Simulation summary

- AlCuPt₂ (#123), gold dopant on a copper site, 1 out of 8: r2SCAN electronic density of states near the Fermi level (within about 0.4 eV) 0.205 states/eV per atom
- Ag₂CuSe₄Sn (#121): LDA electronic density of states near the Fermi level (within about 0.2 eV) 0.539 states/eV per atom
- In₃Na₄RhSe₈ (#166): TPSS (remark: doubtful: it includes the strain energy of another functional's geometry) enthalpy of formation -0.81 eV atom⁻¹
- Pd₁₂Sr (#71): optB88-vdW electronic density of states near the Fermi level (within about 0.4 eV) 1.383 states/eV per atom
- Sc2FeAg (P4/mmm): WC (remark: doubtful: it includes the strain energy of another functional's geometry) enthalpy of formation -0.26 eV atom⁻¹
- Al₂SeTe₃Zn (#1): r2SCAN G_VRH 22.91 GPa, Young's modulus E in the Hill approximation 56.97 GPa, Hill-averaged Poisson ratio 0.243, longitudinal wave speed c_L in a polycrystal 3.784 km s⁻¹, polycrystalline transverse sound velocity 2.203 km s⁻¹, Debye temperature derived from elastic moduli 236.3 K
- MoIn2SbO8 (Cmmm), neutral O vacancy (next to 2 In and 1 Sb), 24-atom cell, from the pure elements: LDA (remark: not the ground state; doubtful: it includes the strain energy of another functional's geometry) formation enthalpy 2.83 eV
- ordered Mg₀.₅Cd₀.₅I₂ (#166), copper dopant on a cadmium site, 1 out of 4: DSH (remark: doubtful) theoretical maximum gap around the Fermi energy 3.982 eV
- Al₃Cu₈Ru (#156), gold dopant on a copper site (site 1 of 8), 3.12% Au doping: r2SCAN electronic density of states near the Fermi level (within about 0.4 eV) 0.352 states/eV per atom
- BiCu₂K₄Sb (#38), silicon dopant on an antimony site, 1 out of 4: r2SCAN M_tot per cell 1 μ_B, largest on-site spin moment 0.163 μ_B
- GeRhSc₂Si (#12), neutral scandium vacancy defect (6-fold site), 30-atom cell, μ_i = μ_i(pure element): r2SCAN formation enthalpy 3.21 eV
- Bi₂O₆PdSr (#146), tellurium dopant on a bismuth site (site 2 of 2), 1 out of 8: LDA (remark: doubtful: it includes the strain energy of another functional's geometry) substitution energy 2.06 eV
- Sc4ZrAg5 (P4/mmm): PBEsol (remark: without LO-TO splitting) highest Γ-point phonon frequency 221 1/cm
- ordered ZrIn₀.₅Al₀.₅ (#119), (100) face, film thickness 8.3 Å: TM electron work function 3.82 eV
- Nb₅W₃ (#65): PBEsol polycrystalline transverse sound velocity 2.247 km s⁻¹, Debye temperature derived from elastic moduli 295.4 K
- N2H3I3 (P21/m): rVV10 theoretical ε(lowest unoccupied) − ε(highest occupied) 0.432 eV
- As₂Cu₂K₃Rb (#6), neutral rubidium vacancy defect, 32-site supercell: LDA (remark: doubtful) M_tot per cell 0.221 μ_B, largest on-site spin moment 0.055 μ_B
- Ir₃Mn (#139), neutral nitrogen interstitial, 32-site supercell: BEEF-vdW electronic density of states near the Fermi level (within about 0.4 eV) 0.947 states/eV per atom, spin polarisation near the Fermi level -2.03 %, M_tot per cell 0.780 μ_B, largest on-site spin moment 2.736 μ_B
- Bi2Sb2Se3Te3 (C2/m), neutral Te-on-Bi antisite, 30-atom cell: r2SCAN+D3(BJ) mean outward relaxation of the nearest neighbours around the defect -0.012 Å, maximum change in position of a host atom 0.279 Å
- rutile vanadium dioxide, (001) face, film thickness 5.6 Å: LDA (remark: doubtful: the result may owe much to the strain of another method's geometry) electron work function 4.92 eV [expt.: VO2 (P21/c): work function 4.81 eV]
- beta′-Mg₉Si₅: rMS-RPBEl enthalpy of formation -0.10 eV atom⁻¹
- Ni₂PdSi₄ (#166): r2SCAN (remark: doubtful) electronic density of states near the Fermi level (within about 0.4 eV) 0.243 states/eV per atom
- Al₄NiPtRu₂ (#99), (110) face, film thickness 8.5 Å: r2SCAN surface energy 1.92 J/m²
- Al₃PdSc₃Si₂ (#189): MS0 (remark: doubtful: it includes the strain energy of another functional's geometry) enthalpy of formation -0.81 eV atom⁻¹
- LaSiZn (#63): PET-OMAD-S (machine-learned potential) V/N 21.6 Å^3/atom
- CaCu₂O₄Sb₂Se₂ (#139), neutral copper vacancy defect, 44-atom cell, μ_i = μ_i(pure element): HSE06+D3(BJ) (remark: doubtful: it includes the strain energy of another functional's geometry) formation enthalpy 1.76 eV
- BaBi₄Cl₂O₆ (#139), bromine dopant on a chlorine site, 1 out of 4: r2SCAN (remark: doubtful: it includes the strain energy of another functional's geometry) substitution energy 0.32 eV
- AgInPd₂Sc₄ (#166), (101̄0) face, film thickness 6.8 Å: N12 (remark: doubtful: it includes the strain energy of another functional's geometry) surface energy 1.40 J/m²
- Ga₃GePd₂Y₃ (#189), (101̄0) face, film thickness 12.7 Å: LDA electron work function 2.99 eV
- Ni₂RhRu (#119), (100) face, film thickness 7.2 Å: BLYP (remark: doubtful: it includes the strain energy of another functional's geometry) surface energy 2.04 J/m²
- Y3Rh2In (P4/mmm): HSE06 electronic density of states near the Fermi level (within about 0.2 eV) 0.299 states/eV per atom
- LaPdSn (#62): SOGGA (remark: doubtful: it includes the strain energy of another functional's geometry) enthalpy of formation -0.94 eV atom⁻¹